Computed values

compound & case & theory & remark & ground-state intrinsic atomic orbital charge q_IAO of Al [e] \\
\hline
amorphous SiO2 with an amorphous Al2O3 overlayer & Al atom (bonded to 4 O at 1.76 to 1.81 Å; 2.6 Å from the defect's centre; 3.3 Å into the amorphous Al2O3 from the interface) at an O vacancy (charge +2; 5.2 Å into the amorphous Al2O3 from the interface) in a stack & hybrid DFT (HSE06) & one small model of the interface; includes a wider rearrangement of the stack & 1.37 \\